DFT results

AlGaSeS, two-dimensional crystal by DFT-r2SCAN (remark: doubtful: the cell and its end members may not have kept one structure) => alloy formation energy referenced to the corresponding Al2SeS and Ga2SeS sheets -29.47 meV/atom
Al3GaSe2S2, sheet by DFT-PBE => alloy formation energy referenced to the corresponding Al2SeS and Ga2SeS sheets 6.202 meV/atom
AlGa5Se3S3, two-dimensional crystal by DFT-r2SCAN (remark: doubtful: the cell and its end members may not have kept one structure) => alloy formation energy referenced to the corresponding Al2SeS and Ga2SeS sheets 2.893 meV/atom